Computed values

Q: What does LAK + Landauer transport give for the hcp Ru(0001) / hcp Ru(0001) interface with 12.3 F atoms per nm² inserted (stack given from the bottom upwards, close-packed rows aligned) (remark: the same calculation in r2SCAN missed its lab check on sharp joins of pure metals; an idealized interface)?
A: The specific resistance is 3.86 fΩ m², the mean electron reflection probability is 86.8 % and the Landauer conductance per area is 0.2248 ×10¹⁵ S/m².

Q: What does r2SCAN + Landauer transport give for the Σ73 (830)[001] symmetric tilt grain boundary in fcc Ir (remark: this method missed its lab check; may not be converged)?
A: The specific resistance is 0.751 fΩ m², the mean electron reflection probability is 60.6 % and the Landauer conductance per area is 0.8063 ×10¹⁵ S/m².

Task: estimate the LAK + Landauer transport result for the W/B/W sandwich with bcc (110) leads and an B coverage of 7 atoms/nm² (stack given from the bottom upwards, close-packed rows aligned) (remark: the same calculation in r2SCAN missed its lab check on sharp joins of pure metals; an idealized interface).
Answer: specific resistance 0.511 fΩ m², mean electron reflection probability 26.3 % and Landauer conductance per area 0.5155 ×10¹⁵ S/m²

Q: What does PBEsol+SOC + Landauer transport give for aluminum in place of iridium at an asymmetric 52.2° Σ75 (3 -4 0)/(2 -11 10) grain boundary in IrAl with the CsCl structure (lowest-energy configuration found, 1.49 antisites/nm²) (remark: the same calculation in r2SCAN missed its lab check on pure metals' clean boundaries; may not be converged)?
A: The specific resistance is 8.67 fΩ m², the mean electron reflection probability (incident from the (3 -4 0) grain) is 72.5 %, the mean electron reflection probability (incident from the (2 -11 10) grain) is 72.8 % and the Landauer conductance per area is 0.08377 ×10¹⁵ S/m².

Q: What does LAK + Landauer transport give for the Σ39 (752)[-111] symmetric tilt grain boundary in fcc Cu (remark: the same calculation in r2SCAN missed its lab check)?
A: The specific resistance is 0.151 fΩ m², the mean electron reflection probability is 14.8 % and the Landauer conductance per area is 0.9789 ×10¹⁵ S/m².

Q: What does r2SCAN + Landauer transport give for the asymmetric 90.0° tilt grain boundary about [110], (-1 1 0)/(0 0 -1) in CsCl-type NiAl (remark: this method missed its lab check on pure metals' clean boundaries; a form of nearly equal energy has another resistance)?
A: The specific resistance is 0.764 fΩ m², the mean electron reflection probability (incident from the (-1 1 0) grain) is 44.6 %, the mean electron reflection probability (incident from the (0 0 -1) grain) is 42.3 % and the Landauer conductance per area is 0.5681 ×10¹⁵ S/m².

Q: What does r2SCAN + Landauer transport give for the (3 1 0) anti-phase boundary with a 1/2[1 -1 1] shift in CsCl-structured RuAl (remark: this method missed its lab check on pure metals' clean boundaries)?
A: The specific resistance is 2.24 fΩ m², the mean electron reflection probability is 74.5 % and the Landauer conductance per area is 0.3322 ×10¹⁵ S/m².

Task: estimate the LAK + Landauer transport result for the asymmetric 83° (1 0 -1)/(-3 3 -2) GB in C11b-WSi2 (remark: the same calculation in r2SCAN missed its lab check on pure metals' clean boundaries; sensitive to the cell, as the crystal has few channels).
Answer: specific resistance 31.5 fΩ m², mean electron reflection probability (incident from the (1 0 -1) grain) 81.6 %, mean electron reflection probability (incident from the (-3 3 -2) grain) 80.9 % and Landauer conductance per area 0.02578 ×10¹⁵ S/m²